{"formula": "Sr₂Zn₃Ge", "sg": "Pmm2, no. 25", "case": "wavelength: 1000, thickness: 10", "xc": "r2SCAN, from the optical spectrum", "plasma energy of the free electrons [eV]": 4.07}
{"formula": "BaRh3Ga2", "sg": "P6/mmm", "xc": "r2SCAN, from the optical spectrum", "plasma energy of the free electrons [eV]": 5.22}
{"formula": "TmNi₆Ge₆", "sg": "Immm, no. 71", "xc": "r2SCAN, from the optical spectrum", "plasma energy of the free electrons [eV]": 3.35}
{"formula": "Sc₃Sb₂Se", "sg": "C2/m, no. 12", "xc": "r2SCAN, from the optical spectrum", "plasma energy of the free electrons [eV]": 3.69}